Simulation summary

r²SCAN molecular dynamics gives the recoil ejection of O from the surface of hydroxylated m-HfO2 (001) with bridging OH at 7.6 per nm² (kick along the outward normal to the O atom, which has 3 O-Hf bonds to the surface and lies 2.22 Å below the highest atom, 1.06 nm² cell at 0 K) (remark: not checked against measurements) a threshold energy for recoil ejection of 12.5 eV and a recoil-threshold to frozen-atom-removal energy ratio of 1.26.